Calculated properties

When the recoil ejection of SiH from the surface of (111)-oriented Si slab with each top Si atom singly terminated by H (kick along the outward normal to the group SiH as a whole, which has 3 Si-Si bonds to the surface and whose Si lies 1.50 Å below the highest atom, 1.15 nm² cell at 0 K, one trajectory after a recoil of 8.74 eV) is calculated with r²SCAN molecular dynamics, the height gain of the SiH after 110.43 fs is 3.51 Å.